| formula | case | theory | remark | result |
|---|---|---|---|---|
| amorphous indium gallium zinc oxide with an atomic ratio of In:Ga:Zn = 1:2:1 | Ga atom (bonded to 4 O at 1.85 to 1.89 Å), quenched structure 2, no defects | HSE06 on r²SCAN geometries | such values missed their lab check; a learned potential made the glass | ⁷¹Ga NMR quadrupolar coupling parameter C_Q 14.7 MHz |
| amorphous indium gallium zinc oxide with an atomic ratio of In:Ga:Zn = 1:3:2 | Ga atom (bonded to 4 O at 1.81 to 1.94 Å), quenched structure 4, no defects | HSE06 on r²SCAN geometries | such values missed their lab check; a learned potential made the glass | ⁷¹Ga NMR quadrupolar coupling parameter C_Q 27.8 MHz |
| amorphous Ga2O3 | Ga atom (bonded to 5 O at 1.87 to 1.99 Å), defect-free, quenched sample 2 | LAK on r²SCAN geometries | such values missed their lab check; a learned potential made the glass | ⁷¹Ga NMR quadrupolar coupling parameter C_Q -7.6 MHz |
| glassy InGaZnO4 | Ga atom (bonded to 5 O; 2.62 Å from the defect) at interstitial H (charge +1; as a hydroxyl; nearest metals Zn at 2.2 Å, In at 2.5 Å, In at 2.6 Å, Ga at 2.6 Å and In at 2.7 Å) | r²SCAN | such values missed their lab check; a learned potential made the glass | ⁷¹Ga NMR quadrupolar coupling parameter C_Q 18.8 MHz; electric-field-gradient (EFG) asymmetry η 0.81 |
| a-InGaO (In:Ga = 1:1) | Ga atom (bonded to 5 O; to 4 O without the defect; 2.45 Å from the defect) at interstitial H (charge -1; as a hydroxyl; nearest metals Ga at 2.4 Å, Ga at 2.5 Å, Ga at 2.5 Å, Ga at 2.8 Å and In at 2.9 Å) | HSE06 on r²SCAN geometries | such values missed their lab check; a learned potential made the glass; it may ionize in a larger cell; metals trap two of the electrons, and in HSE06 such forms are almost never as stable as charge +1; includes a lasting rearrangement of the glass | ⁷¹Ga NMR quadrupolar coupling parameter C_Q -20.2 MHz |
| amorphous indium gallium zinc oxide with an atomic ratio of In:Ga:Zn = 1:1:2 | Ga atom (bonded to 4 O at 1.81 to 1.90 Å), quenched structure 3, no defects | LAK on r²SCAN geometries | such values missed their lab check; a learned potential made the glass | ⁷¹Ga NMR quadrupolar coupling parameter C_Q 30.5 MHz |
| a-InGaO (In:Ga = 1:5) | Ga atom (bonded to 4 O at 1.82 to 1.87 Å) (the lower in coupling of 2 such), quenched structure 1, no defects | r²SCAN | such values missed their lab check; a learned potential made the glass | ⁷¹Ga NMR quadrupolar coupling parameter C_Q -14.0 MHz; electric-field-gradient (EFG) asymmetry η 0.39 |
| amorphous In-Ga-Zn oxide (In:Ga:Zn = 1:1:4) | Ga atom (neighbours O at 1.83, 1.84 and 1.84 Å; H at 1.65 Å; nearest metal Zn at 2.88 Å; 1.65 Å from the defect) at an O vacancy holding one H (charge -1; as H on metal; the missing O was bonded to 1 Ga and 2 Zn; nearest metals Ga at 1.9 Å, Zn at 2.0 Å, Zn at 2.5 Å, Zn at 3.5 Å and Zn at 3.6 Å) | LAK on r²SCAN geometries | such values missed their lab check; a learned potential made the glass; metals trap two of the electrons, and in HSE06 such forms are almost never as stable as charge +1; includes a lasting rearrangement of the glass | ⁷¹Ga NMR quadrupolar coupling parameter C_Q 12.7 MHz; electric-field-gradient (EFG) asymmetry η 0.81 |
| a-InGaO (In:Ga = 1:2) | Ga atom (bonded to 4 O at 1.81 to 1.89 Å), quenched structure 1, no defects | HSE06 on r²SCAN geometries | such values missed their lab check; a learned potential made the glass | ⁷¹Ga NMR quadrupolar coupling parameter C_Q -16.4 MHz |
| amorphous indium gallium zinc oxide with an atomic ratio of In:Ga:Zn = 3:1:2 | Ga atom (with a share of the trapped electrons; neighbours O at 1.88, 1.88 and 1.94 Å; nearest metal In at 2.84 Å; 1.5 Å from the defect) at an O vacancy (charge 0; the missing O was bonded to 2 In and 1 Ga; nearest metals Ga at 1.5 Å, In at 1.8 Å, In at 2.5 Å, Ga at 3.4 Å and Zn at 3.5 Å) | LAK on r²SCAN geometries | such values missed their lab check; a learned potential made the glass | ⁷¹Ga NMR quadrupolar coupling parameter C_Q -11.1 MHz; electric-field-gradient (EFG) asymmetry η 0.34 |
| amorphous indium gallium zinc oxide with an atomic ratio of In:Ga:Zn = 2:2:1 | Ga atom (bonded to 5 O at 1.87 to 2.09 Å), quenched structure 7, no defects | r²SCAN with semicore states | such values missed their lab check; a learned potential made the glass | ⁷¹Ga NMR quadrupolar coupling parameter C_Q -22.9 MHz |
| amorphous In-Ga-Zn oxide (In:Ga:Zn = 4:2:3) | Ga atom (with a share of the trapped electrons; neighbours O at 1.84, 1.90 and 2.01 Å; nearest metal Zn at 2.54 Å; 1.53 Å from the defect) at an O vacancy (charge 0; the missing O was bonded to 1 In, 1 Ga and 1 Zn; nearest metals Ga at 1.5 Å, Zn at 1.6 Å, In at 2.1 Å, In at 3.2 Å and In at 3.4 Å) | r²SCAN | such values missed their lab check; a learned potential made the glass | ⁷¹Ga NMR quadrupolar coupling parameter C_Q -25.4 MHz; electric-field-gradient (EFG) asymmetry η 0.77 |
| a-GaZnO (Ga:Zn = 1:1) | Ga atom (bonded to 4 O; 2.42 Å from the defect) at interstitial H (charge -1; as a hydroxyl; nearest metals Ga at 2.2 Å, Ga at 2.4 Å, Zn at 2.4 Å, Zn at 2.6 Å and Zn at 2.7 Å) | r²SCAN | such values missed their lab check; a learned potential made the glass; metals trap two of the electrons, and in HSE06 such forms are almost never as stable as charge +1; includes a lasting rearrangement of the glass | ⁷¹Ga NMR quadrupolar coupling parameter C_Q 18.3 MHz; electric-field-gradient (EFG) asymmetry η 0.49 |
| amorphous indium gallium zinc oxide with an atomic ratio of In:Ga:Zn = 3:1:1 | Ga atom (bonded to 4 O; 3.76 Å from the defect) at interstitial H (charge -1; as a hydroxyl; nearest metals Ga at 2.4 Å, Zn at 2.7 Å, Ga at 2.8 Å, Zn at 2.8 Å and Zn at 3.0 Å) | LAK on r²SCAN geometries | such values missed their lab check; a learned potential made the glass; it may ionize in a larger cell; metals trap two of the electrons, and in HSE06 such forms are almost never as stable as charge +1; includes a lasting rearrangement of the glass | ⁷¹Ga NMR quadrupolar coupling parameter C_Q 20.0 MHz |
| amorphous indium gallium zinc oxide with an atomic ratio of In:Ga:Zn = 1:4:1 | Ga atom (bonded to 5 O at 1.87 to 2.11 Å), quenched structure 2, no defects | HSE06 on r²SCAN geometries | such values missed their lab check; a learned potential made the glass | ⁷¹Ga NMR quadrupolar coupling parameter C_Q -15.0 MHz |
| amorphous In-Ga-Zn oxide (In:Ga:Zn = 5:1:6) | Ga atom (bonded to 4 O; 3.67 Å from the defect) at an O vacancy (charge 0; the missing O was bonded to 2 In and 2 Zn; nearest metals In at 1.6 Å, Zn at 1.8 Å, Zn at 2.1 Å, In at 2.3 Å and Ga at 3.7 Å) | HSE06 on r²SCAN geometries | such values missed their lab check; a learned potential made the glass | ⁷¹Ga NMR quadrupolar coupling parameter C_Q 33.3 MHz |
| a-InGaO (In:Ga = 2:1) | Ga atom (bonded to 4 O; 2.57 Å from the defect) at an O vacancy (charge 0; the missing O was bonded to 2 In and 1 Ga; nearest metals In at 1.7 Å, In at 1.7 Å, Ga at 2.6 Å, Ga at 3.1 Å and Ga at 3.3 Å) | LAK on r²SCAN geometries | such values missed their lab check; a learned potential made the glass; it may ionize in a larger cell | ⁷¹Ga NMR quadrupolar coupling parameter C_Q -16.3 MHz |
| amorphous indium gallium zinc oxide with an atomic ratio of In:Ga:Zn = 3:2:1 | Ga atom (bonded to 4 O; 3.75 Å from the defect) at an O vacancy holding one H (charge +1; as H on metal; the missing O was bonded to 2 In and 1 Zn; nearest metals In at 1.9 Å, Zn at 2.3 Å, In at 2.6 Å, Ga at 2.9 Å and Ga at 3.3 Å) | HSE06 on r²SCAN geometries | such values missed their lab check; a learned potential made the glass; includes a lasting rearrangement of the glass | ⁷¹Ga NMR quadrupolar coupling parameter C_Q 27.1 MHz |
| a-GaZnO (Ga:Zn = 1:5) | Ga atom (bonded to 4 O; 3.00 Å from the defect) at interstitial H (charge +1; as a hydroxyl; nearest metals Zn at 2.4 Å, Zn at 2.6 Å, Zn at 2.6 Å, Zn at 3.0 Å and Ga at 3.0 Å) | LAK on r²SCAN geometries | such values missed their lab check; a learned potential made the glass | ⁷¹Ga NMR quadrupolar coupling parameter C_Q -22.5 MHz |
| a-GaZnO (Ga:Zn = 2:1) | Ga atom (bonded to 4 O at 1.79 to 1.95 Å), quenched structure 1, no defects | r²SCAN with semicore states | such values missed their lab check; a learned potential made the glass | ⁷¹Ga NMR quadrupolar coupling parameter C_Q 16.6 MHz |
| amorphous indium gallium zinc oxide with an atomic ratio of In:Ga:Zn = 2:1:1 | Ga atom (bonded to 5 O; 2.94 Å from the defect) at interstitial H (charge -1; as a hydroxyl; nearest metals In at 2.7 Å, In at 2.8 Å, In at 2.9 Å, Ga at 2.9 Å and Ga at 2.9 Å) | HSE06 on r²SCAN geometries | such values missed their lab check; a learned potential made the glass; metals trap two of the electrons, and in HSE06 such forms are almost never as stable as charge +1; includes a lasting rearrangement of the glass | ⁷¹Ga NMR quadrupolar coupling parameter C_Q 12.1 MHz |
| amorphous indium gallium zinc oxide with an atomic ratio of In:Ga:Zn = 2:1:2 | Ga atom (bonded to 5 O; 2.52 Å from the defect) at interstitial H (charge +1; as a hydroxyl; nearest metals Zn at 2.4 Å, In at 2.5 Å, Ga at 2.5 Å, Ga at 2.5 Å and Zn at 2.6 Å) | HSE06 on r²SCAN geometries | such values missed their lab check; a learned potential made the glass | ⁷¹Ga NMR quadrupolar coupling parameter C_Q 12.0 MHz |
| a-GaZnO (Ga:Zn = 5:1) | Ga atom (bonded to 4 O; 2.90 Å from the defect) at an O vacancy holding two H (charge 0; as two H on metals; the missing O was bonded to 2 Ga and 2 Zn; nearest metals Zn at 1.8 Å, Ga at 2.0 Å, Ga at 2.1 Å, Zn at 2.3 Å and Ga at 3.3 Å) | LAK on r²SCAN geometries | such values missed their lab check; a learned potential made the glass | ⁷¹Ga NMR quadrupolar coupling parameter C_Q 11.7 MHz |